DFT results

Calculations on Ba₃Fe₂RhO₉ (P3̄m1) with DFT (r2SCAN) yield a mean local plus induced spin moment per Fe atom of 4.6 μ_B and a mean local plus induced spin moment per Rh atom of 3.06 μ_B.